Within r²SCAN, Mn substituting for Al at the coincidence interface of Al3Sc(111) with Ta-terminated WC-type TaN(0001) (interfacial solute density of one atom per 0.87 nm², 1:4 surface cells in coincidence at 0°, TaN side strained by -1.6% and -1.6%) (remark: this method missed its lab check; an idealized interface, with no sites tried inside the TaN; the host has moments that may be an artifact; the conductor would break within itself first) is found to have a Rice-Wang change in the work of separation per solute atom (negative if embrittling) (solute on the Al3Sc fracture surface) of -0.06 eV and a change in the work of separation per area (solute on the Al3Sc fracture surface) of -0.01 J/m².